fluorinated monoclinic HfO2(001) surface with 7.6 bridging F atoms per nm², surface Hf atom (bonded to 2 F and 3 O, and to 2 F of the adsorbate; 0.8 Å below the adsorbate-free surface's top heavy atom) beside reacted F2 (split into 2 × F (on Hf)), surface coverage 0.95 nm⁻² by r2SCAN ΔSCF on r2SCAN+rVV10 geometries (remark: its lab check passed, but had no case like this; one of several forms of this termination; the surface is metastable, as it has a lower form; other products may be lower; less sure for a transition metal in a compound) → Hf 4f7/2 core-level shift with respect to the substrate line 0.78 eV, Hf 4f7/2 initial-state shift vs. the substrate line 0.23 eV, ΔBE_final(Hf 4f7/2) vs. substrate peak 0.55 eV